Computed values

* CaSn4Te5 (100) [P4/mmm]: r2SCAN+rVV10 surface energy 0.37 J/m^2
* 4H-BaRuO3 (10-12): r²SCAN work function 4.07 eV